{"compound": "VMgO3", "space_group": "Cmcm", "method": "r2SCAN+U", "√⟨u²⟩ per Cartesian component for Mg at 0 K [Å]": 0.050, "√⟨u²⟩ per Cartesian component for V at 0 K [Å]": 0.038, "√⟨u²⟩ per Cartesian component for O at 0 K [Å]": 0.061}